DFT results

Al2Se2ClBr [Pmm2], -2.4% biaxial strain in the (001) plane
functional: PET-MAD-S 1.6+D3(BJ) (machine-learned potential)
strain-induced change in total energy: 11.49 meV per atom
mean in-plane stress (negative in compression): -3.487 GPa

Li6NbAsO8 [P2], [010] axis strained by +3%, remaining dimensions unchanged
functional: vdW-DF-C09
strain-induced change in total energy: 4.352 meV per atom
σ (uniaxial, tension positive): 4.902 GPa

Sn2GeC [P-4m2], ε_biax = +2% in the (001) plane
functional: PET-OMat-S (machine-learned potential)
strain-induced change in total energy: 5.959 meV per atom
mean in-plane stress (negative in compression): 2.106 GPa

CsCl-type MgPd [Pm-3m], +1% [001] uniaxial strain
functional: PET-MAD-S 1.6 (machine-learned potential)
strain-induced change in total energy: 0.089 meV per atom
σ (uniaxial, tension positive): 0.225 GPa

TlScS2 [P63/mmc], ε_biax = +2% in the (0001) plane
functional: RPBE
strain-induced change in total energy: 5.481 meV per atom
mean in-plane stress (negative in compression): 1.796 GPa

Li2GaAlO4 [C2221], under biaxial strain of +2% in the (001) plane, other dimensions fixed
functional: SevenNet-0+D3(BJ) (machine-learned potential)
strain-induced change in total energy: 5.115 meV per atom
mean in-plane stress (negative in compression): 3.638 GPa

Nb2CN [Pmm2], ε_biax = +1% in the (100) plane
functional: SevenNet-l3i5 (machine-learned potential)
strain-induced change in total energy: 3.852 meV per atom
mean in-plane stress (negative in compression): 5.318 GPa

W5MoN6 [P-6m2], under biaxial strain of +1.5% in the (0001) plane, other dimensions fixed
functional: PET-OMat-S (machine-learned potential)
strain-induced change in total energy: 11.07 meV per atom
mean in-plane stress (negative in compression): 11.05 GPa